Simulation summary

| Formula | System | Method | Remark | Result |
|---|---|---|---|---|
| the gas-phase protolysis Hf(OH)3Cl + H2O → Hf(OH)4 + HCl | - | transition-state theory with Eckart tunneling on ωB97M-V//ωB97X-D3(BJ) | this method missed its lab check on rates | log₁₀ reaction probability per collision (100 °C, high-pressure limit) -7.3; log₁₀ reaction probability per collision (200 °C, high-pressure limit) -6.6; log₁₀ reaction probability per collision (300 °C, high-pressure limit) -6.2; log₁₀ reaction probability per collision (400 °C, high-pressure limit) -5.8 |
| the gas-phase ligand exchange Hf(N(CH3)2)4 + Si2H6 → HfH(N(CH3)2)3 + CH3N(CH3)SiH2SiH3 | - | transition-state theory with Eckart tunneling on ωB97M-V//ωB97X-D3(BJ) | not checked against measurements | log₁₀ reaction probability per collision (100 °C, high-pressure limit) -9.4; log₁₀ reaction probability per collision (200 °C, high-pressure limit) -8.8; log₁₀ reaction probability per collision (300 °C, high-pressure limit) -8.4; log₁₀ reaction probability per collision (400 °C, high-pressure limit) -8.1 |
| gas-phase ligand exchange NbCp(CO)4 + Al(CH3)3 → Nb(CH3)(CO)4 + Al(CH3)2Cp | - | transition-state theory with Eckart tunneling on ωB97M-V//ωB97X-D3(BJ) | not checked against measurements; part of the path wasn't followed, so the barrier may be higher | log₁₀ reaction probability per collision (100 °C, high-pressure limit) -33.5; log₁₀ reaction probability per collision (200 °C, high-pressure limit) -26.3; log₁₀ reaction probability per collision (300 °C, high-pressure limit) -22.7; log₁₀ reaction probability per collision (400 °C, high-pressure limit) -20.3 |
| gas-phase silylation reaction CuI + Si$_2$Cl$_6$ → Cu(SiCl$_3$) + SiCl$_3$I | - | transition-state theory with Eckart tunneling on ωB97M-V//ωB97X-D3(BJ) | not checked against measurements | log₁₀ reaction probability per collision (100 °C, high-pressure limit) -8.4; log₁₀ reaction probability per collision (200 °C, high-pressure limit) -7.7; log₁₀ reaction probability per collision (300 °C, high-pressure limit) -7.3; log₁₀ reaction probability per collision (400 °C, high-pressure limit) -6.9 |
| gas-phase reaction of Cu(acac)2 with SiHCl$_3$ to form Cu(SiCl$_3$)(acac) and acetylacetone (Hacac) | Hacac: acetylacetone (enol), acac: acetylacetonate | transition-state theory with Eckart tunneling on ωB97M-V//ωB97X-D3(BJ) | not checked against measurements | log₁₀ reaction probability per collision (100 °C, high-pressure limit) -23.6; log₁₀ reaction probability per collision (200 °C, high-pressure limit) -19.8; log₁₀ reaction probability per collision (300 °C, high-pressure limit) -17.3; log₁₀ reaction probability per collision (400 °C, high-pressure limit) -15.6 |
| oxidative addition CoCl$_2$(g) + CH$_3$OH(g) → CoH(CH$_3$O)Cl$_2$(g) | - | transition-state theory with Eckart tunneling on ωB97M-V//ωB97X-D3(BJ) | this method missed its lab check on rates; needs a change of spin, so may be far slower; may be far slower at low pressure; a path in another spin may be far faster | log10 of the reaction probability per collision (100 °C, doublet path, high-pressure limit) -41.7; log10 of the reaction probability per collision (200 °C, doublet path, high-pressure limit) -33.8; log10 of the reaction probability per collision (300 °C, doublet path, high-pressure limit) -28.6; log10 of the reaction probability per collision (400 °C, doublet path, high-pressure limit) -24.9 |
| homogeneous gas-phase protolytic reaction between Al(CH$_3$)(NH$_2$)Cl and NH$_3$ producing Al(NH$_2$)$_2$Cl and CH$_4$ | - | transition-state theory with Eckart tunneling on ωB97M-V//ωB97X-D3(BJ) | this method missed its lab check on rates | log₁₀ reaction probability per collision (100 °C, high-pressure limit) -9.0; log₁₀ reaction probability per collision (200 °C, high-pressure limit) -8.1; log₁₀ reaction probability per collision (300 °C, high-pressure limit) -7.4; log₁₀ reaction probability per collision (400 °C, high-pressure limit) -6.9 |
| ligand-exchange reaction (COD)Pt(CH$_3$)$_2$ + Al(CH$_3$)$_2$Cl → (COD)Pt(CH$_3$)Cl + Al(CH$_3$)$_3$ in the gas phase | cod: 1,5-cyclooctadiene | transition-state theory with Eckart tunneling on ωB97M-V//ωB97X-D3(BJ) | not checked against measurements; part of the path wasn't followed, so the barrier may be higher; overstated, as the saddle lies below the reactants | log₁₀ reaction probability per collision (100 °C, high-pressure limit) -7.3; log₁₀ reaction probability per collision (200 °C, high-pressure limit) -6.8; log₁₀ reaction probability per collision (300 °C, high-pressure limit) -6.8; log₁₀ reaction probability per collision (400 °C, high-pressure limit) -6.7 |